First-principles data

Al10NbW (space group P312, No. 149) by WC → density of states within about 0.4 eV of the Fermi level 0.417 states/eV per atom
Pb2CuAs3 (space group Cc, No. 9) by r2SCAN → density of states within about 0.4 eV of the Fermi level 0.224 states/eV per atom, highest zone-centre vibration of the computed cell 232.9 cm⁻¹
V3NbSc4Si4 (space group I-42m, No. 121) by PBEsol+SOC → density of states within about 0.4 eV of the Fermi level 0.862 states/eV per atom
Au2Pt4Cd5Mg (space group I4/mmm, No. 139) by r²SCAN+SOC → density of states within about 0.4 eV of the Fermi level 0.273 states/eV per atom, energy of mixing from Mg3Pt2Au and Cd3Pt2Au in the P4/mmm structure -4.495 meV/atom